| crystal | space group | functional | remark | energy of mixing ΔE_mix (reference states: ZrAs2 and ZrP2, both in space group Pnma) [meV atom⁻¹] |
|---|---|---|---|---|
| monoclinic Zr4AsP7 | Pm, #6 | PBE | doubtful: it includes the strain energy of another functional's geometry | 18.05 |